When IrPtSrO₆ in P312, trigonal is calculated with r2SCAN and HSE06 (remark: signs depend on the cell's orientation), the piezoelectric stress coefficient e14 is -0.12 C/m² and the piezoelectric stress coefficient e22 is -0.18 C/m².

When Y₁₃Lu₃O₂₄ in P1, triclinic is calculated with HSE, the optical dielectric constant is 3.56, the RI is 1.89, the Δn is 0.001, the reflectance in the transparent region below the gap is 0.095 and the high-frequency polarizability α∞ is 64.9 Å³ per formula unit.